Compound & Space group & System & Functional & Remark & Result \\
\hline
Ni$_{4}$AuSn & C2/m & - & v2-sregTM & doubtful: the average over energy may be far from the value at the Fermi level itself, and can even change the other way & mean density of states in a window of roughly ±0.2 eV centred on E$_{F}$ 0.928 states/eV per atom \\
CuCrTe$_{2}$ & R$\bar{3}$m & under 6 GPa pressure & DFT (PBEsol) & - & mean density of states in a window of roughly ±0.2 eV centred on E$_{F}$ 0.389 states/eV per atom; Fermi velocity averaged over the Fermi surface 4.750 10⁵ m/s; spin polarization around the Fermi energy -24.56 %; maximum local spin moment 2.373 μB \\